crystal  symmetry  case  method  remark  calculated Eg^dir [eV]
GaAl3PSb3  Cm  (010) surface, 6.3 Å film  HSE  doubtful: the step to a band edge, which was taken from another method's bands, may not hold here  0.632
SnSO4  Pnma  -  HSE06@PBE  -  5.270